First-principles data

- a-InGaZnO$_{4}$ (low density, 5.53 g/cc), Ga atom (bonded to 4 O; 2.74 Å from the defect) at interstitial H (charge -1; as a hydroxyl; nearest metals Ga at 2.6 Å, Ga at 2.7 Å, Zn at 2.8 Å, In at 2.9 Å and In at 3.0 Å): DFT-r2SCAN (remark: such values missed their lab check; a learned potential made the glass; metals trap two of the electrons, and in HSE06 such forms are almost never as stable as charge +1; includes a lasting rearrangement of the glass) ⁷¹Ga quadrupolar coupling constant C_Q 14.7 MHz, quadrupolar asymmetry parameter η$_{Q}$ 0.38
- gaseous B(PH3), name: (phosphine)boron: CCSD(T)//ωB97X-D3(BJ) (remark: not checked against measurements; a ground state's spin is unsure) vertical ionization energy 6.96 eV, adiabatic ionization energy 6.71 eV, vertical electron affinity EA_v 0.38 eV, adiabatic electron affinity 0.69 eV